First-principles data

* Bi2Te2S, freestanding sheet, uniaxially strained by +3.6% along a shortest lattice vector: RPBE+D3 mean electron effective mass 0.10 electron masses
* ScSbSe3 [R3m, No. 160]: PET-OMAD-S+D3(BJ) (machine-learned potential) lowest optical phonon at the zone centre (negative if imaginary) 56.93 cm⁻¹
* Pb2SSe [P4/mmm], -2.4% biaxial strain in the (110) plane: PBEsol+SOC energy relative to the unstrained cell 16.72 meV/atom, mean in-plane stress, positive in tension -4.396 GPa
* La2ScAlO6 [I4/m]: r2SCAN meta-GGA hole mass (harmonic mean over directions) 1.002 m_e